Computed values

RbSrPO$_4$ [P2$_1$/m] was studied in r2SCAN meta-GGA, where its d$_{NN}$(P–O) equals 1.54 Å, its d$_{NN}$(Sr–O) equals 2.51 Å and its d$_{NN}$(Rb–O) equals 2.94 Å.
Within r2SCAN+rVV10, CsYbS$_2$ [P6$_3$/mmc] is found to have a d$_{NN}$(Yb–S) of 2.73 Å and a d$_{NN}$(Cs–S) of 3.45 Å.
Within r2SCAN meta-GGA, Mg$_4$Pt$_2$GaAl [P$\bar{6}$m2] is found to have a d$_{NN}$(Pt–Al) of 2.51 Å, a d$_{NN}$(Pt–Ga) of 2.51 Å and a d$_{NN}$(Mg–Pt) of 2.86 Å.
Na3Sr2TcO6 [C2/m] was studied in r2SCAN meta-GGA, where its d$_{NN}$(Tc–O) equals 1.97 Å, its d$_{NN}$(Na–O) equals 2.32 Å and its d$_{NN}$(Sr–O) equals 2.47 Å.
Within r2SCAN meta-GGA, Hf$_5$CuZn$_4$ [P4/mmm] is found to have a d$_{NN}$(Hf–Cu) of 2.80 Å and a d$_{NN}$(Hf–Zn) of 2.84 Å.
V$_2$WMo [P4/mmm] was studied in r2SCAN meta-GGA, where its d$_{NN}$(V–Mo) equals 2.65 Å and its d$_{NN}$(V–W) equals 2.65 Å.
Within r2SCAN meta-GGA, BaCa2Mg [I4/mmm] is found to have a d$_{NN}$(Ca–Mg) of 3.56 Å, a d$_{NN}$(Ba–Mg) of 3.60 Å and a d$_{NN}$(Ba–Ca) of 4.11 Å.
Within r2SCAN meta-GGA, Ag$_3$F$_2$ [I4/mmm] is found to have a d$_{NN}$(Ag–F) of 2.57 Å.
Within r2SCAN meta-GGA, Hf4Pd2In5 [P2/m] is found to have a nearest-neighbour Pd–Pd distance of 2.72 Å, a d$_{NN}$(Hf–Pd) of 2.75 Å, a d$_{NN}$(Pd–In) of 2.83 Å and a nearest-neighbour In–In distance of 2.98 Å.
Within r2SCAN+rVV10, Na$_6$BaBr$_8$ [Fm$\bar{3}$m] is found to have a d$_{NN}$(Na–Br) of 3.00 Å and a d$_{NN}$(Ba–Br) of 3.13 Å.
Fe4CoRh3 [P4/mmm] was studied in r2SCAN meta-GGA, where its d$_{NN}$(Fe–Co) equals 2.49 Å and its d$_{NN}$(Fe–Rh) equals 2.58 Å.
Rb$_5$Au$_2$Te [I4/mcm] was studied in r2SCAN meta-GGA, where its nearest-neighbour Au–Au distance equals 2.83 Å, its d$_{NN}$(Rb–Au) equals 3.57 Å and its d$_{NN}$(Rb–Te) equals 3.79 Å.
NbCo$_5$ [Cmmm] was studied in r2SCAN meta-GGA, where its nearest-neighbour Co–Co distance equals 2.42 Å and its d$_{NN}$(Nb–Co) equals 2.52 Å.
Within r2SCAN meta-GGA, Ba$_3$Pb$_2$TeO$_9$ [P$\bar{1}$] is found to have a d$_{NN}$(Te–O) of 1.94 Å, a d$_{NN}$(Pb–O) of 2.08 Å and a d$_{NN}$(Ba–O) of 2.70 Å.
Within r2SCAN+rVV10, RbInCl2F2 [P4/mmm] is found to have a d$_{NN}$(In–F) of 2.09 Å, a d$_{NN}$(In–Cl) of 2.47 Å and a d$_{NN}$(Rb–Cl) of 3.38 Å.
Within r2SCAN meta-GGA, LiPtBi$_2$ [P$\bar{3}$m1] is found to have a d$_{NN}$(Li–Pt) of 2.79 Å and a d$_{NN}$(Pt–Bi) of 2.82 Å.
C$_8$H$_8$N$_2$O$_4$S$_2$ [P$\bar{1}$] was studied in r2SCAN+rVV10, where its d$_{NN}$(H–N) equals 1.05 Å, its d$_{NN}$(C–H) equals 1.08 Å, its d$_{NN}$(C–N) equals 1.15 Å, its nearest-neighbour C–C distance equals 1.39 Å and its d$_{NN}$(O–S) equals 1.43 Å.
Within r2SCAN+rVV10, CsNaLaCl$_5$ [C2/c] is found to have a d$_{NN}$(Na–Cl) of 2.64 Å, a d$_{NN}$(La–Cl) of 2.77 Å and a d$_{NN}$(Cs–Cl) of 3.42 Å.
Gd$_4$N$_2$Se$_3$ [C2/m] was studied in r2SCAN meta-GGA, where its d$_{NN}$(Gd–N) equals 2.16 Å and its d$_{NN}$(Gd–Se) equals 2.86 Å.
Within r2SCAN+U, orthorhombic GdMn$_2$O$_5$ is found to have a d$_{NN}$(Mn–O) of 1.87 Å and a d$_{NN}$(Gd–O) of 2.35 Å.
Within r2SCAN+rVV10, Ba4AsPO [Cmcm] is found to have a d$_{NN}$(Ba–O) of 2.56 Å, a d$_{NN}$(Ba–P) of 3.18 Å and a d$_{NN}$(Ba–As) of 3.25 Å.
Within r2SCAN+rVV10, CsCrP2Se3S4 [C2] is found to have a d$_{NN}$(P–S) of 2.02 Å, a d$_{NN}$(P–Se) of 2.19 Å, a d$_{NN}$(Cr–S) of 2.43 Å and a d$_{NN}$(Cs–S) of 3.60 Å.
Within r2SCAN meta-GGA, Na3LaEr2S6 [C2/m] is found to have a d$_{NN}$(Er–S) of 2.73 Å, a d$_{NN}$(Na–S) of 2.85 Å and a d$_{NN}$(La–S) of 2.86 Å.
Within r2SCAN meta-GGA, InAl$_5$ [P4/mmm] is found to have a nearest-neighbour Al–Al distance of 2.81 Å and a nearest-neighbour In–In distance of 2.93 Å.